First-principles data

- alpha-Al₂O₃, Sb_Al, charge -3, spin 1/2, about C1 symmetry, nucleus: Sb with 3 O at 2.12 to 2.34 Å, part of the defect and with the most spin: HSE06 (remark: this charge is never the stable one; the isotropic part lacks core polarization) principal ¹²¹Sb hyperfine value (smallest in size) 511 MHz, principal ¹²¹Sb hyperfine value (middle in size) -855 MHz, principal ¹²¹Sb hyperfine value (largest in size) -864 MHz
- WSi₂ (I4/mmm, no. 139), Na_Si: PBEsol on r2SCAN geometries (remark: not checked against measurements; may not be converged with the cell's size) solution energy (against bulk Na and bulk Si) 3.60 eV
- Y2Ir3Ge5 (Ibam), r2SCAN structure, axes c < a < b: r2SCAN with spin–orbit coupling mean Fermi velocity 3.29 ×10⁵ m/s
- α-cristobalite SiO2(101) with 4.9 single silanols per nm², Cl atom (in Cl2H2NSi; bonded to Si; one of 2 alike) of the adsorbed product of the step O-SiCl3* + NH3 → O-SiCl2(NH2)* + HCl (earlier: SiCl4 binds at O-H and loses Cl as HCl), coverage 0.61 per nm²: HSE06 ΔSCF on r2SCAN+rVV10 geometries (remark: its lab check passed, but had no case like this; the product may have lower forms) core-level Cl 2p3/2 binding energy (from the vacuum level of the adsorbate-free surface, calibrated to one measured line) 205.86 eV